Computed values

GFN1-xTB (tight binding) gives B1 germanium carbide a longitudinal sound velocity v_l (polycrystalline) of 6.942 km s⁻¹, a polycrystalline transverse sound velocity of 4.123 km s⁻¹ and a Θ_D (elastic) of 618.5 K.